{"compound": "gaseous Mo(EtCp)", "system": "name: (ethylcyclopentadienyl)molybdenum", "method": "r2SCAN-D4//ωB97X-D3(BJ)", "adiabatic electron affinity [eV]": 1.05}